DFT results

Calculations on V₃B₂ [P4/mbm, No. 127] with r²SCAN yield a density of states within about 0.4 eV of the Fermi level of 0.362 states/eV per atom.

With HSE, we obtain for Mg5Pt4Zn4 [P-1] a density of states within about 0.4 eV of the Fermi level of 0.229 states/eV per atom.

With HSE, we obtain for substitutional nitrogen on the oxygen site (site 2 of 3) in Ir₃Ba₂O₈ [C2/m, No. 12] (site fraction 1/16) (remark: doubtful: the average over energy may be far from the value at the Fermi level itself, and can even change the other way) a density of states within about 0.4 eV of the Fermi level of 0.188 states/eV per atom.

With r2SCAN+SOC, we obtain for SnAl₂Ag₉ [P4/mmm, No. 123] a density of states within about 0.4 eV of the Fermi level of 0.283 states/eV per atom.

Calculations on substitutional titanium on the nickel site in L12 SnNi₃ (site fraction 1/24) with AM05 yield a density of states within about 0.4 eV of the Fermi level of 0.683 states/eV per atom.

With MS0, we obtain for Al₅Co₂ [P6₃/mmc, No. 194] a density of states within about 0.4 eV of the Fermi level of 0.253 states/eV per atom.

With HSE, we obtain for fluorite-type Al₂Au a density of states within about 0.4 eV of the Fermi level of 0.260 states/eV per atom.

Calculations on Al₂Y₃S₆ [C2/m, No. 12] with LAK yield a density of states within about 0.4 eV of the Fermi level of 0.473 states/eV per atom.

With r²SCAN, we obtain for VNbMo₂Se₈ [Pmm2, No. 25] a density of states within about 0.4 eV of the Fermi level of 0.406 states/eV per atom, a spin polarisation near the Fermi level of -19.99 % and a largest spin moment on one atom of 0.901 μB.

Calculations on substitutional indium on the titanium site in PtTi₃ [Pm-3n, No. 223] (site fraction 1/24) with r2SCAN+SOC yield a density of states within about 0.4 eV of the Fermi level of 1.088 states/eV per atom.

With HSE, we obtain for a neutral nitrogen vacancy defect in Zr₂HfN [Immm, No. 71] (36-atom supercell) a density of states within about 0.4 eV of the Fermi level of 0.454 states/eV per atom.

Calculations on substitutional silver on the indium site in InNiRhZr [F-43m, No. 216] (site fraction 1/8) with r²SCAN yield a density of states within about 0.4 eV of the Fermi level of 0.731 states/eV per atom.

Calculations on substitutional sodium on the titanium site in RhTi₂ [I4/mmm, No. 139] (site fraction 1/18) with GGA-PBEsol yield a density of states within about 0.4 eV of the Fermi level of 0.822 states/eV per atom.

Calculations on a neutral strontium vacancy defect in PdSrSb [I4₁md, No. 109] (30-atom supercell) with SG4 yield a density of states within about 0.4 eV of the Fermi level of 0.531 states/eV per atom.

With r²SCAN, we obtain for a neutral hydrogen interstitial in orthorhombic FeCaO₃ (40-atom supercell) (remark: doubtful: the cells may differ in a second way, such as a distortion that only some of them made, so their differences needn't come from the stated change) a density of states within about 0.4 eV of the Fermi level of 0.188 states/eV per atom and a spin polarisation near the Fermi level of -0.66 %.

With r2SCAN+rVV10, we obtain for Zn₁₅Cu [P-6m2, No. 187] (remark: doubtful) a density of states within about 0.4 eV of the Fermi level of 0.162 states/eV per atom.

With GGA-PBEsol, we obtain for Ta substituting for Sc in LaScNi4 [F-43m] (1 in 4) a density of states within about 0.4 eV of the Fermi level of 0.806 states/eV per atom.

Calculations on CaSrN₄ [C2, No. 5] with M11-L yield a density of states within about 0.4 eV of the Fermi level of 0.488 states/eV per atom.

Calculations on Ga₄Pd₆Y [P-6m2, No. 187] with vdW-DF3-opt1 yield a density of states within about 0.4 eV of the Fermi level of 0.409 states/eV per atom.

With HSE, we obtain for Re substituting for Si (site 2 of 2) in Pd2Si [P31m] (1 in 9) a density of states within about 0.4 eV of the Fermi level of 0.227 states/eV per atom.

With r²SCAN, we obtain for a neutral Ta vacancy (3-fold site) in Ta3Mo3Al2C4 [P-3m1] (48-atom cell) (remark: doubtful: the cells may differ in a second way, such as a distortion that only some of them made, so their differences needn't come from the stated change) a density of states within about 0.4 eV of the Fermi level of 0.416 states/eV per atom.

Calculations on BiSc₄As₂ [P2₁/m, No. 11] with optB88-vdW yield a density of states within about 0.4 eV of the Fermi level of 0.663 states/eV per atom.

With GGA-PBEsol, we obtain for Al₃GaZn₄La₂ [C222, No. 21] a density of states within about 0.4 eV of the Fermi level of 0.309 states/eV per atom.

With HSE, we obtain for Ca3ZnAl3Ge2 [P31m] a density of states within about 0.4 eV of the Fermi level of 0.262 states/eV per atom.